DFT results

Sr8N4O in F-43m, (001) surface, 16.2 Å film by DFT-PBEsol → WF 2.6 eV
MnPd10 in C2/m, (001) surface, 11.8 Å film by DFT-PBEsol → WF 4.9 eV
Rb<sub>2</sub>PtTe<sub>2</sub> in Immm, (100) slab, film thickness 8.0 Å by DFT-r2SCAN → surface energy γ 0.7 J m-2
Hf<sub>2</sub>MoZn<sub>2</sub> in Cmmm, (100) slab, film thickness 5.4 Å by DFT-HSE06 → average DOS within approximately ±0.2 eV of the Fermi level 0.652 states/eV per atom
ScNiAl<sub>4</sub> in P2<sub>1</sub>/m, (110) slab, film thickness 11.4 Å by r2SCAN+rVV10 → surface energy γ 1.9 J m-2
BaSrTaNbO6 in F-43m by r2SCAN+rVV10 (remark: doubtful: the cell and its end members may not have kept one structure) → Ba<sub>2</sub>TaNbO<sub>6</sub>–Sr<sub>2</sub>TaNbO<sub>6</sub> mixing energy (Fm-3m endmembers as reference) 4.027 meV atom⁻¹
RhZnBi<sub>4</sub> in P4/mmm by DFT-HSE06 → computed band gap 0.0 eV
Zr2Si in I4/mcm, Zn substituting for Zr, 1 in 16 by DFT-HSE06 → average DOS within approximately ±0.4 eV of the Fermi level 0.475 states/eV per atom
Co<sub>7</sub>Ga in Fm-3m by DFT (LDA) → average DOS within approximately ±0.4 eV of the Fermi level 1.561 states/eV per atom, spin polarization near E<sub>F</sub> -49.15 %, maximum atom-resolved spin moment 1.420 μ_B
Zr4Se3Te5 in Pm by r2SCAN+D3(BJ) → average interlayer distance d 6.574 Å
double perovskite Cs<sub>2</sub>NaLaCl<sub>6</sub> by HSE06+D3(BJ) → computed largest eigenvalue gap in the neighborhood of the Fermi level 6.904 eV, computed HOMO-LUMO gap 6.904 eV
NiBiO<sub>4</sub> in I4<sub>1</sub>md, (110) slab, film thickness 7.1 Å by PBEsol+DMFT → max. long-lived d moment (PM state) 0.934 μ_B, largest instantaneous d-shell magnetic moment 1.398 μ_B
YRh<sub>2</sub>B<sub>2</sub>C in I4/mmm, (100) slab, film thickness 5.6 Å by DFT-PBEsol → average DOS within approximately ±0.2 eV of the Fermi level 0.403 states/eV per atom
Ti2FePt in P4/mmm, (110) surface, 8.1 Å film by DFT-PBEsol → surface energy γ 2.3 J m-2
NbW<sub>2</sub> in Cmmm by PBEsol+DMFT → max. long-lived d moment (PM state) 0.034 μ_B, largest instantaneous d-shell magnetic moment 1.703 μ_B, ratio of the quasiparticle effective mass to the band mass 1.027
Y<sub>2</sub>Sc<sub>2</sub>Cu<sub>4</sub>O<sub>4</sub>Te<sub>3</sub>Se in I4mm by MS0 (remark: doubtful: it includes the strain energy of another functional's geometry) → YScCu<sub>2</sub>O<sub>2</sub>Se<sub>2</sub>–YScCu<sub>2</sub>O<sub>2</sub>Te<sub>2</sub> mixing energy (P4mm endmembers as reference) 8.793 meV atom⁻¹
Ti5V3O16 in P1 by DFT-PBEsol → net spin moment 0.1 μ_B/atom
Pd<sub>5</sub>Sn in C2/m, (100) slab, film thickness 4.1 Å by HSEsol → average DOS within approximately ±0.2 eV of the Fermi level 0.428 states/eV per atom
Pt<sub>5</sub>PdZn<sub>4</sub> in P4/mmm, (101) slab, film thickness 11.1 Å by HISS (remark: doubtful: it includes the strain energy of another functional's geometry) → surface energy γ 1.9 J m-2
MoCo<sub>3</sub>Si<sub>5</sub> in P3m1, (11-20) slab, film thickness 7.5 Å by DFT-r2SCAN (remark: doubtful: the k-mesh, or the interpolation on it, may be too coarse) → WF 4.9 eV
chalcopyrite CuGaS<sub>2</sub>, Au incorporated on the Ga sublattice (Au<sub>Ga</sub>), 1 of 8 replaced by DFT-r2SCAN (remark: doubtful: the moment doesn't fit the electron count, so bands are partly filled on this k-mesh) → total spin magnetic moment of the cell 0.593 μ_B, maximum atom-resolved spin moment 0.046 μ_B
In<sub>4</sub>P<sub>3</sub>As in I2<sub>1</sub>2<sub>1</sub>2<sub>1</sub>, neutral vacancy on the As sublattice (V<sub>As</sub>), 32-atom simulation cell by DFT-PBEsol → computed HOMO-LUMO gap 0.000 eV
YNi<sub>2</sub>Cu in R-3m by PET-OMat-S (machine-learned potential) → cell volume per atom 16 Å³/atom
orthorhombic NiGe in Pnma by DFT-HSE06 → computed band gap 0.0 eV
Li<sub>5</sub>CuO<sub>4</sub> in C2/m, (100) slab, film thickness 8.9 Å by DFT-HSE06 → mean distance to the closest neighbouring atom 1.809 Å, extent of the slab's atomic coordinates along the surface normal 8.687 Å, smallest interatomic separation 1.737 Å
KPF<sub>6</sub> in R-3, (11-20) slab, film thickness 3.7 Å by vdW-DF-cx → ionization energy 8.7 eV
SrMg2Rh2 in P4/mbm, neutral Sr vacancy, 30-atom cell by DFT-HSE06 → average DOS within approximately ±0.4 eV of the Fermi level 0.361 states/eV per atom
Cd2I3Br in Pm by rVV10 (remark: doubtful: it relaxed to a cell whose proportions differ from the given one's by over 8%) → hole effective mass m<sub>h</sub>* harmonically averaged over directions 0.780 m_e, polycrystalline shear modulus in the Voigt-Reuss-Hill approximation 8.87 GPa, E<sub>VRH</sub> 23.23 GPa, highest Γ-point phonon frequency of the simulation cell 148.7 cm-1, CdBr<sub>2</sub>–CdI<sub>2</sub> mixing energy (R-3m endmembers as reference) 7.267 meV atom⁻¹, Poisson's ratio (Voigt–Reuss–Hill average) 0.309
TiMn<sub>2</sub>Al in Fm-3m, (110) slab, film thickness 4.2 Å by DFT-PBEsol (remark: doubtful) → net spin moment 0.9 μ_B/atom
Si<sub>6</sub>C in R3m by DFT (LDA) → average DOS within approximately ±0.4 eV of the Fermi level 0.089 states/eV per atom
Ti<sub>5</sub>Ga<sub>2</sub>Sn in Fmmm by BEEF-vdW → average DOS within approximately ±0.4 eV of the Fermi level 1.252 states/eV per atom
Fe<sub>4</sub>Co<sub>8</sub>InGa<sub>3</sub> in Pm-3m by PBEsol+DMFT → max. long-lived d moment (PM state) 2.630 μ_B, largest instantaneous d-shell magnetic moment 2.820 μ_B